Computed values

At the HSE06 level, the B$_{\mathrm{Si}}$–V$_{\mathrm{Ge}}$ complex in zinc-blende Si$_{0.5}$Ge$_{0.5}$ (F-43m) (atomically ordered alloy, net magnetization 0 μB/cell (q = -1), 1 μB/cell (q = -2)) (remark: the same atoms are lower as another defect; the spin is unsure; the pair isn't bound at some charges; other motions may carry the capture; the carrier changes its orbital on the way; such barriers missed their lab check, and real ones can be far lower) shows a Marcus capture barrier (hole capture at charge -2) of 0.87 eV.
According to HISS, Be$_{\mathrm{C}}$ in 4H-CSi (P6$_{3}$mc) (C_k site, net magnetic moment 2 μB when the charge is 0 and 1 μB when it is -1) (remark: the same atoms are lower as another defect; the spin is unsure; such barriers missed their lab check, and real ones can be far lower) has a Marcus capture barrier (electron capture at charge 0) of 0.79 eV and a Marcus capture barrier (hole capture at charge -1) of 1.17 eV.
According to HISS, Zn on Si's site in alpha-quartz SiO2 (P3221) (net spin 1 μB at charge +1 and 0 μB at charge 0, in a metastable form at charge +1) (remark: it has rearranged away from the named sites; the same atoms are lower as another defect; one vibration describes it poorly; the carrier changes its orbital on the way; such barriers missed their lab check, and real ones can be far lower) has a Marcus capture barrier (hole capture at charge 0) of 0.01 eV.
At the HISS level, Fe$_{\mathrm{Si}}$ in diamond cubic Si (total magnetic moment 3 μB for q = +1 and 4 μB for q = 0) (remark: a lower electronic state was found; the spin is unsure; such barriers missed their lab check, and real ones can be far lower) shows a Marcus capture barrier (hole capture at charge 0) of 0.02 eV.
At the HISS level, Te$_{\mathrm{O}}$ in beta-Ga$_{2}$O$_{3}$ (4-coordinate O site, mean O–Ga bond length 2.01 Å, spin-only moments 0 μB (charge +6) and 1 μB (charge +5), charge +5 in a higher-lying local minimum) (remark: it has rearranged away from the named sites; the same atoms are lower as another defect; one charge is never the lowest (negative U); an unsure charge correction; one vibration describes it poorly; the host also self-traps holes; from an extrapolated curve; such barriers missed their lab check, and real ones can be far lower) shows a Marcus capture barrier (hole capture at charge +5) of 0.03 eV.
According to HSE06, N$_{\mathrm{Si}}$ in β-N$_{4}$Si$_{3}$ (μ$_{tot}$(q = 0) = 1 μB, μ$_{tot}$(q = -1) = 0 μB, q = 0 in a metastable atomic configuration) (remark: such barriers missed their lab check, and real ones can be far lower) has a Marcus capture barrier (hole capture at charge -1) of 0.19 eV.
At the HSE06 level, the La$_{\mathrm{Hf}}$–V$_{\mathrm{O}}$ complex in monoclinic HfO$_{2}$ (P2$_{1}$/c) (at the O site with 3 Hf neighbors (average distance 2.08 Å), spin moment 0 μB in the +1 charge state and 1 μB in the 0 charge state) (remark: such barriers missed their lab check, and real ones can be far lower) shows a Marcus capture barrier (electron capture at charge +1) of 0.05 eV.
According to HISS, interstitial Ir in zinc-blende GaAs (F-43m) (net spin 1 μB at charge 0 and 0 μB at charge -1) (remark: other motions may carry the capture; the carrier changes its orbital on the way; such barriers missed their lab check, and real ones can be far lower) has a Marcus capture barrier (hole capture at charge -1) of 1.07 eV.
According to r2SCAN, the Mn$_{\mathrm{Ga}}$–V$_{\mathrm{Ga}}$ complex in wurtzite GaN (total magnetic moment 2 μB for q = -1 and 3 μB for q = -2) (remark: the spin is unsure; may be a broken-symmetry spin state; other motions may carry the capture; the carrier moves to other atoms on the way, and a lower barrier may exist; such barriers missed their lab check, and real ones can be far lower) has a Marcus capture barrier (hole capture at charge -2) of 0.50 eV.
At the r2SCAN level, interstitial F in monoclinic ZrO2 (P21/c) (net spin 1 μB at charge 0 and 0 μB at charge -1, in a metastable form at charge 0) (remark: from an extrapolated curve; such barriers missed their lab check, and real ones can be far lower) shows a Marcus capture barrier (electron capture at charge 0) of 0.94 eV.
At the HSE06 level, Ni$_{\mathrm{Ge}}$ in α-Ge (total magnetic moment 2 μB for q = 0 and 1 μB for q = -1) (remark: the spin is unsure; the carrier changes its orbital on the way; from an extrapolated curve; such barriers missed their lab check, and real ones can be far lower) shows a Marcus capture barrier (electron capture at charge 0) of 0.53 eV, a classical capture barrier from the configuration-coordinate curves (hole capture at charge -1) of 0.00 eV and a Marcus capture barrier (hole capture at charge -1) of 0.00 eV.
At the DD-r2SCAN level, a vacancy of Al in wurtzite AlN (P63mc) (net spin 3 μB at charge 0 and 2 μB at charge -1) (remark: such barriers missed their lab check, and real ones can be far lower) shows a Marcus capture barrier (hole capture at charge -1) of 1.14 eV.
According to DD-r2SCAN, S$_{\mathrm{O}}$ in c-In$_{2}$O$_{3}$ (total magnetic moment 0 μB for q = +2 and 1 μB for q = +1) (remark: a lower electronic state was found; one charge is never the lowest (negative U); the host also self-traps holes; from an extrapolated curve; such barriers missed their lab check, and real ones can be far lower) has a Marcus capture barrier (hole capture at charge +1) of 0.00 eV.
According to r2SCAN, Re on Ga's site in InGaZnO4 (P2/m) (with its cations ordered, net spin 0 μB at charge +4 and 1 μB at charge +3) (remark: one charge would lose its carrier to a band; such barriers missed their lab check, and real ones can be far lower) has a Marcus capture barrier (electron capture at charge +4) of 0.41 eV, a classical capture barrier from the configuration-coordinate curves (hole capture at charge +3) of 0.30 eV and a Marcus capture barrier (hole capture at charge +3) of 0.29 eV.
According to HISS, V$_{\mathrm{B}}$ in cubic AsB (total magnetic moment 2 μB for q = -1 and 1 μB for q = -2) (remark: the spin is unsure; the carrier changes its orbital on the way; such barriers missed their lab check, and real ones can be far lower) has a Marcus capture barrier (electron capture at charge -1) of 0.75 eV and a Marcus capture barrier (hole capture at charge -2) of 2.40 eV.
At the DD-r2SCAN level, Ag$_{\mathrm{Zn}}$ in wurtzite OZn (P6$_{3}$mc) (total magnetic moment 2 μB for q = +1 and 1 μB for q = 0) (remark: such barriers missed their lab check, and real ones can be far lower) shows a Marcus capture barrier (electron capture at charge +1) of 1.86 eV and a Marcus capture barrier (hole capture at charge 0) of 0.00 eV.
At the HSE06 level, S$_{\mathrm{O}}$ in alpha-Al$_{2}$O$_{3}$ (R-3c) (total magnetic moment 0 μB for q = +4 and 1 μB for q = +3) (remark: it has rearranged away from the named sites; one charge is never the lowest (negative U); an unsure charge correction; the carrier changes its orbital on the way; such barriers missed their lab check, and real ones can be far lower) shows a Marcus capture barrier (electron capture at charge +4) of 0.39 eV, a classical capture barrier from the configuration-coordinate curves (hole capture at charge +3) of 0.08 eV and a Marcus capture barrier (hole capture at charge +3) of 0.13 eV.
According to HISS, Ga$_{\mathrm{C}}$ in C (Fd-3m) (total magnetic moment 2 μB for q = +1 and 1 μB for q = 0) (remark: the carrier changes its orbital on the way; such barriers missed their lab check, and real ones can be far lower) has a Marcus capture barrier (hole capture at charge 0) of 0.00 eV.
At the HSE06 level, V$_{\mathrm{Si}}$ in N$_{2}$OSi$_{2}$ (Cmc2$_{1}$) (μ$_{tot}$(q = -2) = 0 μB, μ$_{tot}$(q = -3) = 1 μB, q = -2 in a metastable atomic configuration) (remark: a lower electronic state was found; the carrier changes its orbital on the way; one vibration describes it poorly; such barriers missed their lab check, and real ones can be far lower) shows a Marcus capture barrier (electron capture at charge -2) of 0.00 eV.